* W7PoO24 [P-1, #2]: r2SCAN+U energy to create one oxygen vacancy on a crystal facet -0.17 eV
* BeGaVO4 [Pnma]: DFT (r2SCAN) cell volume per atom 9.2 A^3/atom
* Zr14NbAg2Hg2Sn(130) surface [P42/m, #84]: r2SCAN+rVV10 E_surf 2.09 J/m²
* Nd8PaO4(AsO4)7 [P1]: DFT (r2SCAN) ρ_calc 6.22 g/cm^3, formation energy with respect to competing phases 65 meV atom⁻¹